First-principles data

GGA-PBEsol run on SnGe2Si2C in No. 8 (remark: doubtful: the cell and its end members may not have kept one structure) finished: enthalpy of mixing ΔH_mix from the Cm end members Ge3Si2C and Sn3Si2C = 40.52 meV per atom